Simulation summary

When FeCo$_4$Ni$_7$ in No. 2 is calculated with PBEsol (remark: without LO-TO splitting), the highest Γ-point phonon frequency is 302 cm⁻¹.
When Fe3Co2Pd in P4/mmm is calculated with EAM (force field) (remark: doubtful: it relaxed to a cell whose proportions differ from the given one's by over 8%; without LO-TO splitting), the highest Γ-point phonon frequency is 280 cm⁻¹.
When RuRhNi$_2$ in No. 119 is calculated with PET-OMat-S (machine-learned potential) (remark: without LO-TO splitting), the highest Γ-point phonon frequency is 253 cm⁻¹.
When double perovskite MgLa$_2$PtO$_6$ is calculated with PBEsol (remark: without LO-TO splitting), the highest Γ-point phonon frequency is 664 cm⁻¹.
When Ba$_2$MgAsSb in No. 36 is calculated with PBEsol (remark: without LO-TO splitting), the highest Γ-point phonon frequency is 251 cm⁻¹.
When PtAu$_8$ in No. 139 is calculated with EAM (force field) (remark: without LO-TO splitting), the highest Γ-point phonon frequency is 114 cm⁻¹.
When TaNbPd in No. 129 is calculated with MACE-MPA-0 (machine-learned potential) (remark: without LO-TO splitting), the highest Γ-point phonon frequency is 218 cm⁻¹.
We ran PET-MAD-S 1.6+D3(BJ) (machine-learned potential) on Zr2S3Se in Pmn21 (remark: without LO-TO splitting) and found that its highest Γ-point phonon frequency is 338 cm⁻¹.
When TaNb2W2Mo in Amm2 is calculated with SevenNet-0 (machine-learned potential) (remark: without LO-TO splitting), the highest Γ-point phonon frequency is 190 cm⁻¹.
When CsNa$_2$F$_3$ in No. 71 is calculated with PBEsol (remark: without LO-TO splitting), the highest Γ-point phonon frequency is 294 cm⁻¹.
When KHI$_2$ in No. 140 is calculated with PBEsol (remark: without LO-TO splitting), the highest Γ-point phonon frequency is 942 cm⁻¹.
When BaTa$_2$O$_6$ (barium metatantalate) in No. 12 is calculated with PBEsol (remark: without LO-TO splitting), the highest Γ-point phonon frequency is 835 cm⁻¹.
We ran PBEsol on Rb2PdPtO4 in #38 (remark: without LO-TO splitting) and found that its highest Γ-point phonon frequency is 623 cm⁻¹.
We ran PET-OMAD-S (machine-learned potential) on Ti$_2$InS in No. 160 (remark: without LO-TO splitting) and found that its highest Γ-point phonon frequency is 416 cm⁻¹.
We ran PET-OMat-S (machine-learned potential) on Pb4S3Se in Pmmn (remark: without LO-TO splitting) and found that its highest Γ-point phonon frequency is 216 cm⁻¹.
When Ga$_3$AlP$_2$Sb$_2$ in No. 160 is calculated with SevenNet-0 (machine-learned potential) (remark: without LO-TO splitting), the highest Γ-point phonon frequency is 405 cm⁻¹.
When RhAsP in P21/c is calculated with PBEsol (remark: without LO-TO splitting), the highest Γ-point phonon frequency is 465 cm⁻¹.
We ran r2SCAN on Ti$_2$CrCo in No. 225 (remark: doubtful; without LO-TO splitting) and found that its highest Γ-point phonon frequency is 240 cm⁻¹.
When CaIrFeGe$_2$ in No. 119 is calculated with PET-OMat-S (machine-learned potential) (remark: without LO-TO splitting), the highest Γ-point phonon frequency is 272 cm⁻¹.
When TaPd in No. 123 is calculated with PBEsol (remark: without LO-TO splitting), the highest Γ-point phonon frequency is 182 cm⁻¹.
When Ga$_5$PSb$_4$ in No. 44 is calculated with PBEsol (remark: without LO-TO splitting), the highest Γ-point phonon frequency is 339 cm⁻¹.
When Sc4RhNi2 in R-3m is calculated with SevenNet-l3i5 (machine-learned potential) (remark: without LO-TO splitting), the highest Γ-point phonon frequency is 236 cm⁻¹.
We ran PBEsol on Ni$_2$CuAl$_4$ in No. 38 (remark: without LO-TO splitting) and found that its highest Γ-point phonon frequency is 349 cm⁻¹.
When TiCrN in No. 129 is calculated with PET-OMat-S (machine-learned potential) (remark: without LO-TO splitting), the highest Γ-point phonon frequency is 614 cm⁻¹.
When LaPdSi in No. 194 is calculated with PET-OMat-S (machine-learned potential) (remark: without LO-TO splitting), the highest Γ-point phonon frequency is 290 cm⁻¹.
When Mn3Co in Fm-3m is calculated with PBEsol (remark: doubtful; without LO-TO splitting), the highest Γ-point phonon frequency is 279 cm⁻¹.
When Ru$_3$Ir$_2$NiAl$_2$ in No. 123 is calculated with SevenNet-0 (machine-learned potential) (remark: without LO-TO splitting), the highest Γ-point phonon frequency is 351 cm⁻¹.
We ran PBEsol on SrBe2PAs in I4mm (remark: without LO-TO splitting) and found that its highest Γ-point phonon frequency is 549 cm⁻¹.
When TiCoNiGa in No. 216 is calculated with MACE-MPA-0 (machine-learned potential) (remark: without LO-TO splitting), the highest Γ-point phonon frequency is 226 cm⁻¹.
When In$_2$BSb$_3$ in No. 119 is calculated with SevenNet-l3i5 (machine-learned potential) (remark: without LO-TO splitting), the highest Γ-point phonon frequency is 436 cm⁻¹.
When Pt$_2$NiCu$_9$ in No. 164 is calculated with EAM (force field) (remark: without LO-TO splitting), the highest Γ-point phonon frequency is 288 cm⁻¹.
We ran PET-OMat-S (machine-learned potential) on La$_3$InSn$_3$ in No. 12 (remark: without LO-TO splitting) and found that its highest Γ-point phonon frequency is 142 cm⁻¹.